{"formula": "ZnSiN2", "sg": "R3m", "case": "B atom occupying a Si lattice site, 25% B doping", "xc": "PBE", "lattice parameter a [angstrom]": 3.013, "length of lattice vector c [angstrom]": 15.57, "mean distance between the dopant and the closest atom [angstrom]": 1.442, "atomic volume change ΔΩ/Ω_0 [%]": -5.467}